Formula; Space group; Functional; Remark; Result
SrCaMgSbP; Cmc21; r²SCAN+SOC; The undoped crystal's own electrons and holes change the coefficient by 10 μV/K or more up to 10¹⁸ per cm³ at 900 K, and the second set's often at heavier doping and lower temperature too. Those values hang on the gap, and on giving electrons and holes the same relaxation time. r2SCAN usually makes a gap too narrow. HSE06 gives these bands a gap of 1.39 eV; "intrinsic carrier concentration at 600 K 6.3e+14 per cm³; intrinsic carrier concentration at 900 K 5.6e+16 per cm³"
AgInSeS; Cc; HSE06+SOC; -; intrinsic carrier concentration at 900 K 1.4e+16 per cm³
Ba4RhSbO8; Cmmm; r²SCAN+SOC; The undoped crystal's own electrons and holes change the coefficient by 10 μV/K or more up to 10¹⁹ per cm³ at 600 K and up to 10²⁰ at 900 K, and the second set's often at heavier doping and lower temperature too. Those values, of which some even have their sign reversed, hang on the gap, and on giving electrons and holes the same relaxation time. r2SCAN usually makes a gap too narrow. HSE06 gives these bands a gap of 1.84 eV; "intrinsic carrier concentration at 300 K 8.1e+15 per cm³; intrinsic carrier concentration at 600 K 2.8e+18 per cm³; intrinsic carrier concentration at 900 K 2.6e+19 per cm³"
half-Heusler TiIrSb; F-43m; HSE06+SOC; -; intrinsic carrier concentration at 900 K 2.1e+16 per cm³
Ba2TeSe2; I4/mmm; r²SCAN+SOC; -; intrinsic carrier concentration at 900 K 1.9e+16 per cm³
chalcostibite copper antimony disulfide; -; HSE06+SOC; -; intrinsic carrier concentration at 900 K 2.1e+16 per cm³
SrYCuTe3; Cmcm; r²SCAN+SOC; The undoped crystal's own electrons and holes change the coefficient by 10 μV/K or more up to 10¹⁹ per cm³ at 900 K, and the second set's often at heavier doping and lower temperature too. Those values hang on the gap, and on giving electrons and holes the same relaxation time. r2SCAN usually makes a gap too narrow. HSE06 gives these bands a gap of 0.97 eV; "intrinsic carrier concentration at 600 K 5.6e+16 per cm³; intrinsic carrier concentration at 900 K 9.8e+17 per cm³"
Ag2Cr2O7 (silver(I) dichromate); P-1; r²SCAN+SOC; The undoped crystal's own electrons and holes change the coefficient by 10 μV/K or more up to 10¹⁸ per cm³ at 900 K, and the second set's often at heavier doping and lower temperature too. Those values hang on the gap, and on giving electrons and holes the same relaxation time. r2SCAN usually makes a gap too narrow. HSE06 gives these bands a gap of 2.42 eV; intrinsic carrier concentration at 900 K 2.4e+17 per cm³
Ca2PtSnO6; P21/c; r²SCAN+SOC; -; intrinsic carrier concentration at 900 K 2.9e+16 per cm³
TiRhAs; F-43m; r²SCAN+SOC; The undoped crystal's own electrons and holes change the coefficient by 10 μV/K or more up to 10¹⁸ per cm³ at 900 K, and the second set's often at heavier doping and lower temperature too. Those values hang on the gap, and on giving electrons and holes the same relaxation time. r2SCAN usually makes a gap too narrow. HSE06 gives these bands a gap of 1.59 eV; "intrinsic carrier concentration at 600 K 1e+16 per cm³; intrinsic carrier concentration at 900 K 6.4e+17 per cm³"
Sr2ZnBiP; P21/m; HSE06+SOC; -; "intrinsic carrier concentration at 600 K 5.9e+16 per cm³; intrinsic carrier concentration at 900 K 1.1e+18 per cm³"
Ba2PtO3; Immm; HSE06+SOC; -; intrinsic carrier concentration at 900 K 8.5e+15 per cm³
Al3BC; P63/mmc; HSE06+SOC; -; "intrinsic carrier concentration at 600 K 4.4e+15 per cm³; intrinsic carrier concentration at 900 K 2e+17 per cm³"
CaSc2Te4; P2/m; r²SCAN+SOC; The undoped crystal's own electrons and holes change the coefficient by 10 μV/K or more up to 10¹⁸ per cm³ at 300 K, up to 10¹⁹ at 600 K and up to 10²⁰ at 900 K, and the second set's often at heavier doping and lower temperature too. Those values hang on the gap, and on giving electrons and holes the same relaxation time. r2SCAN usually makes a gap too narrow. HSE06 gives these bands a gap of 0.54 eV; "intrinsic carrier concentration at 300 K 1.9e+17 per cm³; intrinsic carrier concentration at 600 K 4e+18 per cm³; intrinsic carrier concentration at 900 K 1.6e+19 per cm³"
CaCd2Sb2; P-3m1; HSE06+SOC; -; "intrinsic carrier concentration at 300 K 7.9e+13 per cm³; intrinsic carrier concentration at 600 K 8.8e+16 per cm³; intrinsic carrier concentration at 900 K 1.3e+18 per cm³"
rock-salt praseodymium phosphide; -; r²SCAN+SOC; The undoped crystal's own electrons and holes change the coefficient by 10 μV/K or more up to 10²⁰ per cm³ at 300 K, up to 10²¹ at 600 K and up to 10²¹ at 900 K, and the second set's often at heavier doping and lower temperature too. Those values, of which some even have their sign reversed, hang on the overlap, and on giving electrons and holes the same relaxation time. r2SCAN can close a real gap. In the DFT code and without spin-orbit coupling, HSE06 gives these bands no gap; "intrinsic carrier concentration at 300 K 2e+20 per cm³; intrinsic carrier concentration at 600 K 2.2e+20 per cm³; intrinsic carrier concentration at 900 K 2.6e+20 per cm³"
Bi2OS2; P4/nmm; HSE06+SOC; -; "intrinsic carrier concentration at 300 K 1.6e+14 per cm³; intrinsic carrier concentration at 600 K 1.6e+17 per cm³; intrinsic carrier concentration at 900 K 2e+18 per cm³"
Cu2CdSnSe2S2; C2; r²SCAN+SOC; The undoped crystal's own electrons and holes change the coefficient by 10 μV/K or more up to 10¹⁹ per cm³ at 300 K, up to 10²⁰ at 600 K and up to 10²⁰ at 900 K, and the second set's often at heavier doping and lower temperature too. Those values, of which some even have their sign reversed, hang on the gap, and on giving electrons and holes the same relaxation time. r2SCAN usually makes a gap too narrow. HSE06 gives these bands a gap of 0.83 eV; "intrinsic carrier concentration at 300 K 3.1e+17 per cm³; intrinsic carrier concentration at 600 K 3.4e+18 per cm³; intrinsic carrier concentration at 900 K 1.2e+19 per cm³"
CuAlHfS4; Imma; r²SCAN+SOC; The undoped crystal's own electrons and holes change the coefficient by 10 μV/K or more up to 10¹⁹ per cm³ at 600 K and up to 10²⁰ at 900 K, and the second set's often at heavier doping and lower temperature too. Those values, of which some even have their sign reversed, hang on the gap, and on giving electrons and holes the same relaxation time. r2SCAN usually makes a gap too narrow. HSE06 gives these bands a gap of 1.08 eV; "intrinsic carrier concentration at 300 K 7.1e+15 per cm³; intrinsic carrier concentration at 600 K 1e+18 per cm³; intrinsic carrier concentration at 900 K 7.5e+18 per cm³"
Ba2Bi2O2Se3; C2/m; HSE06+SOC; -; intrinsic carrier concentration at 900 K 2.1e+16 per cm³
As2Te2S; R-3m; r²SCAN+SOC; The undoped crystal's own electrons and holes change the coefficient by 10 μV/K or more up to 10¹⁸ per cm³ at 600 K and up to 10¹⁹ at 900 K, and the second set's often at heavier doping and lower temperature too. Those values hang on the gap, and on giving electrons and holes the same relaxation time. r2SCAN usually makes a gap too narrow. HSE06 gives these bands a gap of 0.81 eV; "intrinsic carrier concentration at 600 K 1.4e+17 per cm³; intrinsic carrier concentration at 900 K 2.4e+18 per cm³"
SnSb2Te4; R-3m; HSE06+SOC; -; "intrinsic carrier concentration at 300 K 7.2e+16 per cm³; intrinsic carrier concentration at 600 K 1.8e+18 per cm³; intrinsic carrier concentration at 900 K 9.7e+18 per cm³"
ZnHfN2; I41/amd; r²SCAN+SOC; -; intrinsic carrier concentration at 900 K 1.1e+16 per cm³
kesterite Cu2BeSnSe4; -; r²SCAN+SOC; The undoped crystal's own electrons and holes change the coefficient by 10 μV/K or more up to 10¹⁸ per cm³ at 600 K and up to 10¹⁹ at 900 K, and the second set's often at heavier doping and lower temperature too. Those values, of which some even have their sign reversed, hang on the gap, and on giving electrons and holes the same relaxation time. r2SCAN usually makes a gap too narrow. HSE06 gives these bands a gap of 1.12 eV; "intrinsic carrier concentration at 300 K 1.1e+15 per cm³; intrinsic carrier concentration at 600 K 4.2e+17 per cm³; intrinsic carrier concentration at 900 K 5e+18 per cm³"